GaP [F-43m, No. 216], antiphase boundary with (110) as its boundary plane, after sliding sideways from the ideal structure, with 10×10²⁰ free holes per cm³ by LDA on r²SCAN geometries (remark: not checked against measurements) => fault energy per unit area 405 mJ/m²
SiC [F-43m, No. 216], antiphase boundary with (112) as its boundary plane, after sliding sideways from the ideal structure, mean of two inequivalent boundaries by HSE06 on r²SCAN geometries (remark: not checked against measurements; the two boundaries charge each other, so it depends on their spacing) => fault energy per unit area 2731 mJ/m²
InP [F-43m, No. 216], (111) ISF, under 2% tensile biaxial strain in the plane by DFT (r2SCAN) (remark: not checked against measurements) => fault energy per unit area 27.2 mJ/m²